Simulation summary

Within r2SCAN meta-GGA, oxygen interstitial (O_i) in a-InGaZnO4 quenched at a rate of 270 K/ps (charge 0, as a peroxide ion, with O bonded to Zn at 2.00 Å, In at 2.09 Å, and O bonded to In at 2.12 Å, Zn at 2.27 Å, Zn at 2.32 Å) (remark: a learned potential made the glass; the holes would rather be in the valence band) is found to have a bond distance R_O–O of 1.474 Å, a highest defect-mode frequency in the harmonic, fixed-host approximation of 884 1/cm and a mean Bader charge on those oxygen atoms of -0.69 e.